When NbZrCN (P3m1) is calculated with GGA-PBE, the average volume per atom is 11.7 Å³ per atom. When Mo3WGe4Si4 (I4mm) is calculated with PET-OMat-S (machine-learned potential), the single-crystal elastic constant C44 is 144.9 GPa, the highest phonon frequency at q = 0 for the cell used in the calculation is 356.1 cm^-1 and the formation energy referenced to the I4mm phases of WGeSi and MoGeSi is -0.612 meV/atom.